Simulation summary

A chemically disordered alloy of TiZrS in No. 58 was studied in DFT (r2SCAN), where its mixing energy equals 44.4 meV per atom, its regular-solution coefficient of the mixing energy equals 0.267 eV per shared site, its ρ_calc equals 5.66 g cm⁻³ and its deviation from Vegard's law, (V − V_Vegard)/V_Vegard equals 1.1 %.

Sb on Ga's site in Ga4Sb3As in I-42m was studied in r2SCAN+rVV10 with HSE06 band edges, where its number of unpaired electrons in the +2 charge state equals 0.00, its number of unpaired electrons in the +1 charge state equals 1 and its number of unpaired electrons in the 0 charge state equals 0.00.

Within DD-RSH-CAM, interstitial Sc in ScF3 in Pm-3m is found to have an ε(3+/2+) − Ev of 8.75 eV and an Ec − ε(3+/2+) of 5.34 eV.

Within DFT (r2SCAN), a chemically disordered alloy of Ba3VAsO8 in No. 166 is found to have a mixing energy of -0.6 meV per atom, a regular-solution coefficient of the mixing energy of -0.016 eV per shared site, a ρ_calc of 5.37 g cm⁻³ and a deviation from Vegard's law, (V − V_Vegard)/V_Vegard of 0.0 %.

Within r2SCAN+rVV10 with HSE06 band edges, interstitial Cd in Cd3BeTe4 in P-43m is found to have a 0–0 transition energy for electron capture starting from charge state +1 of 1.06 eV, a lattice relaxation energy for electron capture by the +1 charge state of 0.36 eV, an average phonon energy for electron capture in charge state +1 of 21 meV, a Huang–Rhys factor S (lower bound, electron capture, q = +1) of 16.8, a classical nonradiative multiphonon (NMP) barrier for electron capture in charge state +1 of 0.35 eV and a photoluminescence peak energy for radiative recombination of a conduction-band electron with the defect in charge state +1 of 0.71 eV.

the (010) orthorhombic LaPd4Sb surface in No. 65 (terminated by a half-occupied layer of LaSb, with Pd beneath) was studied in DFT (r2SCAN), where its shift of the outer La atoms toward the vacuum, relative to the slab midplane equals -0.59 angstrom and its shift of the outer Sb atoms toward the vacuum, relative to the slab midplane equals -0.08 angstrom.

the (001) tetragonal Cr3Si4 surface in No. 139 (Si-terminated, with Cr beneath) was studied in DFT (r2SCAN), where its mean E_surf equals 2.52 J/m² and its mean tensile surface stress τ (in-plane average) equals 1.9 N/m.

A selenium substitutional on phosphorus in monoclinic MgP4 in No. 14 (site 4e at 0.25 0.21 0.75) was studied in hybrid DFT (HSE06), where its ε(+/0) − Ev equals 1.14 eV and its Ec − ε(+/0) equals 0.06 eV.